First-principles data

[transition-state theory on r2SCAN+rVV10] amorphous Si3N4 with 4.3×10¹⁴ cm⁻² NH2 and 4.3×10¹⁴ cm⁻² NH, tricarbonyl(trimethylenemethane)ruthenium adsorbed on a full inhibitor layer of butyltrihydroxysilane (bound by Si(nBu)(OH)3 + NH2* → SiC4H11O3* + NH3; 3.4 per nm²), less one molecule per cell,, 1.16 nm² surface unit cell (remark: not checked against measurements; one patch of a glass that a learned potential made; the reference layer relaxed to a lower form; the slab has a lower form; with estimated vibrations): Arrhenius activation energy Ea,des for desorption of the intact molecule, T = 250 °C = 0.62 eV, log10 of the prefactor of molecular desorption in s⁻¹ at 250 °C = 17.6, log10 of the rate constant for non-dissociative desorption in s⁻¹ at 150 °C = 10.2, log10 of the rate constant for non-dissociative desorption in s⁻¹ at 250 °C = 11.6, log10 of the rate constant for non-dissociative desorption in s⁻¹ at 350 °C = 12.6
[rev-vdW-DF2//r2SCAN+rVV10] hexafluoroacetylacetone (enol) adsorbed on bare β-Ga2O3(010), coverage 0.73 per nm², reacted: split into C5HO2F6 (on Ga and O) and H (on O), 1 O-H bond opened (remark: not checked against measurements; the surface is metastable, as it has a lower form; other products may be lower): reactive adsorption energy from the gas (negative if exothermic) = -2.57 eV
[ωB97X-D3(BJ)] transition state of the gas-phase protolysis Mo(CH2CHCH2)Cp(CO)2 + HCl → MoCpCl(CO)2 + CH3CHCH2, step 1 of 2 on the singlet surface: d(H–C) for the bond formed by the reaction = 1.28 Å, Mayer bond order of the H–C bond formed in the reaction = 0.51
[r2SCAN+rVV10] OH-terminated α-cristobalite SiO2(101) with 4.9 single Si-OH groups per nm², band of the bend of OH bonded to Hf and Si (the lower in wavenumber of 2 such; one mode per cell) at the reacting site before the step Hf-O-H* + ZrCl4 → Hf-O-ZrCl3* + HCl (earlier: HfCl4 binds at O-H and loses Cl as HCl, then H2O replaces the grafted group's Cl with OH, releasing HCl (three times)), 1.6 nm² supercell (remark: less sure, as it couples to atoms that were held): assigned motion's contribution to the vibrational band = 60 %